DFT-r2SCAN gives an W atom inserted into amorphous Ru50Ti50 (largest interstitial voids as initial sites, relaxed, arithmetic mean over sites) (remark: a learned potential made the glass) a W Bader charge in the transition state for the lowest-barrier migration hop of -0.16 e, an atoms-in-molecules (AIM) volume of W at the saddle of the easiest diffusion jump of 18.3 Å3, a W magmom at the transition state of the easiest hop of 0 μ_B and a distance from W to its nearest atom at the easiest hop's saddle of 2.44 angstrom. DFT-r2SCAN predicts that decohesion at a (111) layer of tungsten atoms substituting for cobalt in CoSi2 in Fm-3m (fluorite (C1) structure, 2.05 W atoms/nm², i.e. 1 per 4 primitive cells of the cleavage plane, no net charge in the cell, fracture between atomic planes separated by 1.53 Å, both surfaces terminated by Si, W located on the relaxed fracture surface) has a W Bader charge of 0.13 e, a minimum W-Si distance of 2.497 angstrom and a vertical position of W with respect to the outermost host atom (positive outward) of -0.54 angstrom. r2SCAN on r2SCAN+rVV10 geometries gives a surface W atom (bonded to 10 W, and to 2 C of the adsorbate; level with the adsorbate-free surface's top heavy atom) beside intact adsorbed W(CO)6 on clean W(110) (coverage = 0.88/nm2) (remark: partly dissociated, with a bond stretched by over 18%; at best metastable, as a reacted form is lower) a W Bader charge (ground state) of 0.33 e and a W Bader charge (core-hole state, incl. hole charge) of -0.27 e. DFT-r2SCAN predicts that cleavage through a sheet of W on Ru sites in the (0001) plane of Ru in P63/mmc (3.95 W per nm² or 1 per 4 primitive cells of the plane, neutral cell, cut between atomic planes 2.13 Å apart, with W on the relaxed surface after cleaving) has a W Bader charge of 0.75 e, a minimum W-Ru distance of 2.575 angstrom and a vertical position of W with respect to the outermost host atom (positive outward) of -0.03 angstrom.